Simulation summary

A surface Ti atom (bonded to 5 N, and to Cl of the adsorbate; 0.1 Å above the adsorbate-free surface's top heavy atom) beside reacted ClF3 (split into Cl (on Ti) and 3 × F (on Ti)) on pristine TiN (100) facet (adsorbed at an areal density of 0.86/nm²) was studied in PBEsol ΔSCF on r²SCAN+rVV10 geometries (remark: its lab check passed, but had no case like this; its calibration, in a metal, may not carry over; other products may be lower), where its binding energy of the Ti 2p3/2 photoemission line (zero at the Fermi level, calibrated using one measured line) equals 455.32 eV.
A surface Ti atom (bonded to 8 Si, and to N of the adsorbate; 0.1 Å above the adsorbate-free surface's top heavy atom) beside intact adsorbed NMe3 on clean (001) face of TiSi2 in the C54 structure (adsorbed at an areal density of 0.64/nm²) was studied in r²SCAN ΔSCF on r²SCAN+rVV10 geometries (remark: its lab check passed, but had no case like this; the thin slab distorts; the surface is metastable, as it has a lower form; its calibration, in a metal, may not carry over), where its binding energy of the Ti 2p3/2 photoemission line (zero at the Fermi level, calibrated using one measured line) equals 454.10 eV.
A surface Ti atom (bonded to 5 O, and to O of the adsorbate; 0.7 Å below the adsorbate-free surface's top heavy atom) beside the adsorbed product of the step MoO2Cl2 → MoO2Cl* + Cl* on clean anatase TiO2(101) (adsorbed at an areal density of 0.86/nm²) was studied in PBEsol ΔSCF on r²SCAN+rVV10 geometries (remark: its lab check passed, but had no case like this; its calibration, in a metal, may not carry over; the product may have lower forms; less sure for a transition metal in a compound), where its Ti 2p3/2 binding energy (referenced to the vacuum level of the adsorbate-free surface, calibrated to one measured line) equals 462.95 eV.